Q: What does phonons alone in r2SCAN, at 300 K give for TiP-type zirconium monoarsenide?
A: The electron MFP at 300 K (r²SCAN, incl. SOC correction if any) is 7.7 nm and the phonon-limited electrical resistivity at 300 K (r2SCAN, including any spin-orbit correction) is 36.96 μΩ cm.

Q: What does DFT-PBEsol give for TaRhGa (P-62m)?
A: The resistivity of a square wire of width 8 nm at 300 K is 54.8 μΩ cm.

Task: estimate the r2SCAN+rVV10 result for Cu2HgS4Si (I-42m, #121).
Answer: lattice thermal conductivity along the a axis at 300 K from the Boltzmann transport equation with r2SCAN 1.86 W/(m K), b-axis lattice thermal conductivity at 300 K from the Boltzmann transport equation with r2SCAN 1.86 W/(m K), lattice thermal conductivity along the c axis at 300 K (BTE, r2SCAN) 0.94 W/(m K), phonon MFP at 50% of cumulative κL at 300 K from the Boltzmann transport equation with r2SCAN 43.8 nm, isotropic average of the lattice thermal conductivity tensor at 300 K without isotopic disorder (phonon Boltzmann equation, r2SCAN meta-GGA) 1.56 W/(m K) and proportion of heat-carrying phonon scattering due to four-phonon interactions in an r2SCAN BTE calculation at 300 K 31.4 %

Task: estimate the phonons at Γ and the response to a field (r2SCAN) result for chalcopyrite MgP2Sn.
Answer: relative permittivity εr (static, AMSET input) 10.7 and effective phonon energy for polar optical scattering 44 meV

Q: What does r2SCAN+U give for F6MgNi2 (P4_2/mnm, #136)?
A: The bulk modulus B0 is 118 GPa.

Q: What does DFT-r2SCAN give for the (0 1 1) CaMo5O8 surface (P2_1/c, #14)?
A: The surface energy per unit area is 1.08 J/m2.

Task: estimate the r2SCAN+rVV10 result for Ag2HgSiTe4 (I-4, #82).
Answer: shear modulus 14 GPa and E-modulus 38 GPa

Task: estimate the Boltzmann equation in r2SCAN, with Ta's mass set to 114.8 result for wolframite indium tantalate (temperature: 300, grain: 20, mass of: Ta, mass: 114.8).
Answer: orientationally averaged lattice thermal conductivity κ_lat with boundary scattering in 20 nm grains and the mass of one element changed (r²SCAN-BTE, T = 300 K) 4.82 W/(m K)

Q: What does Boltzmann equation in r2SCAN give for As4Be2GeSn (I-4, #82)?
A: The proportion of κL due to wave-like phonon tunnelling at 300 K (Boltzmann equation, r2SCAN) is 0.21 %, the κph anisotropy ratio (max/min, 300 K, r2SCAN-BTE) is 1.19, the minimum principal component of κph(300 K) from the BTE at the r²SCAN level is 26.80 W/(m K), the average frequency-normalised phonon linewidth at 300 K (Boltzmann transport, r2SCAN) is 0.31 % and the lattice thermal conductivity (κxx + κyy + κzz)/3 at 300 K (r2SCAN, BTE) is 30.24 W/(m K).

Task: estimate the DFT-r2SCAN result for Mn3Nd2S12Sb4 (P-1, #2) (remark: 4f moments left out).
Answer: net magnetization 0.00 μB per atom

Task: estimate the DFT-r2SCAN result for iridium trioxide (IrO3) (R-3c, #167).
Answer: ρ 9.38 g cm⁻³, decomposition energy (negative if stable) 111 meV atom⁻¹ and electronic DOS g(EF) 0.44 per eV per atom

Q: What does DFT-r2SCAN give for Ac4BiTe3 (I4/mmm, #139)?
A: The bulk modulus B0 is 53 GPa.

Task: estimate the DFT-r2SCAN result for Nd5O12V2 (C2/m, #12).
Answer: lowest optical phonon frequency ω_opt(Γ) -284 cm⁻¹ and maximum zone-center phonon frequency without the nonanalytic correction 712 cm⁻¹

Q: What does DFT-r2SCAN give for Be3CdTe4 (P-43m, #215)?
A: The shear modulus is 29 GPa and the E-modulus is 74 GPa.

Task: estimate the the Bethe-Salpeter equation (on r2SCAN's bands) result for In6O12W (R-3, #148).
Answer: Eb^BSE (lowest singlet exciton) 0.471 eV and offset above S1 of the lowest singlet exciton that is not optically dark 193 meV

Task: estimate the DFT-r2SCAN result for Sb3SiZr5 (P6_3/mcm, #193).
Answer: ρ 7.46 g cm⁻³, decomposition energy (negative if stable) -19 meV atom⁻¹, cohesive energy of the solid 5.41 eV atom⁻¹ and electronic DOS g(EF) 0.42 per eV per atom

Q: What does PBEsol, for the best-conducting or the mean polarisation give for Co3Ge5Tb2 (Ibam, #72) (wavelength: 633, thickness: 10) (remark: above a zero of ε1 at 1.20 eV that is too damped to count)?
A: The energy ħω_pl of the lowest plasma resonance (highest-conductivity or mean polarisation) is 17.65 eV.

Task: estimate the r2SCAN+rVV10 result for the (1 1 1) La2Tc2U surface (C2/c, #15).
Answer: work function Φ 2.87 eV

Q: What does linear response in r2SCAN give for MoNi5Cu2 (I4/mmm) (spin-orbit: if heavy)?
A: The r2SCAN electron-phonon coupling constant λ including any spin-orbit correction is 0.32.

Q: What does Boltzmann equation in r2SCAN+U give for MnO3Zr (R-3, #148) (temperature: 300)?
A: The mean phonon Γ/ω (r2SCAN+U, 300 K) is 2.7 % and the off-diagonal share of the phonon thermal conductivity at 300 K in an r2SCAN+U BTE calculation is 6.12 %.

Task: estimate the r2SCAN+U result for TiVO3 (R-3).
Answer: bulk modulus B0 190 GPa

Q: What does DFT-r2SCAN give for gamma-P3N5 (Imm2)?
A: The net magnetization is 0.00 μB per atom.

Q: What does DFT-r2SCAN give for delafossite copper indium oxide (R-3m, #166)?
A: The calculated direct band gap is 1.18 eV.

Task: estimate the Eliashberg theory (on r2SCAN's linear response, with PBEsol's spin-orbit correction) result for Ni2PtSi4 (R-3m, #166).
Answer: Sommerfeld coefficient γ (r2SCAN, SOC-corrected where applicable) 6.12 mJ/(mol K²), anisotropic Eliashberg Tc (r2SCAN, with any spin-orbit correction) 1.0 K, electron-phonon mass enhancement parameter λ 0.47, isotropic Migdal–Eliashberg critical temperature 0.8 K, r2SCAN London penetration depth λL in the clean limit, including any SOC correction 38 nm and ξ0 (clean limit, r2SCAN + any SOC correction) 998 nm

Q: What does DFT-r2SCAN give for the (1 0 1) CdClO3V surface (Pnma, #62)?
A: The surface energy per unit area is 0.42 J/m2.

Task: estimate the DFT-r2SCAN result for FKNb2O6Sr (Ima2, #46).
Answer: ρ 4.63 g cm⁻³, decomposition energy (negative if stable) 13 meV atom⁻¹ and cohesive energy of the solid 6.15 eV atom⁻¹

In the lab, ThTi2O6 (monoclinic (thorutite), C2/m) shows a formation enthalpy of -3095 kJ/mol (298 K).
Task: estimate the DFT-HSE06 result for thorium titanate (ThTi2O6) (C2/c, #15).
Answer: formation energy per atom -3.48 eV atom⁻¹

Q: What does DFT-r2SCAN give for the (001) surface of CuInSnS4 (Imma)?
A: The surface energy per unit area is 0.40 J/m2.

Q: What does DFT-r2SCAN give for AgCdTe4 (P2_1/c, #14)?
A: The net magnetization is 0.00 μB per atom.

Q: What does r2SCAN+rVV10 give for Hg2Se3Zn (Cc, #9)?
A: The shear modulus is 17 GPa and the E-modulus is 47 GPa.

Q: What does PBE0 give for cubic CdO2 (Pa-3)?
A: The net magnetization is 0.00 μB per atom.

Q: What does DFT-r2SCAN give for AsFeTi (P-62m, #189)?
A: The formation energy per atom is -0.68 eV atom⁻¹.